Simulation summary

| Formula | System | Method | Remark | Result |
|---|---|---|---|---|
| Pca2_1 Hf0.5Zr0.5O2 (101) slab in vacuum (8 cation layers) | polarization along the c axis, alternating Hf/Zr layers, per 37 Å² surface cell: 3 adsorbed H2O per side, 1 H⁺ moved from the positive to the negative side | r2SCAN+rVV10 | not checked against measurements | effective coordination number (ECoN) of cation layer 7 from the positive polar face 6.9; effective coordination number (ECoN) of cation layer 8 from the positive polar face 6.3 |
| Pca2_1 ZrO2 (011) slab in vacuum (12 cation layers) | polar c axis, 38 Å² surface cell with 3 H2O adsorbed per face and 1 H⁺ moved from the P+ face to the P− face | r2SCAN+rVV10 | not checked against measurements | effective coordination number (ECoN) of cation layer 7 from the positive polar face 6.8; effective coordination number (ECoN) of cation layer 8 from the positive polar face 6.8; effective coordination number (ECoN) of cation layer 9 from the positive polar face 6.8; effective coordination number (ECoN) of cation layer 10 from the positive polar face 6.7; effective coordination number (ECoN) of cation layer 11 from the positive polar face 6.7; effective coordination number (ECoN) of cation layer 12 from the positive polar face 6.4 |